Calculated properties

1. Co₄PtNi₂ (R3m), (11-20) slab, 6.4 Å film: r²SCAN largest spin moment on one atom 2.152 μB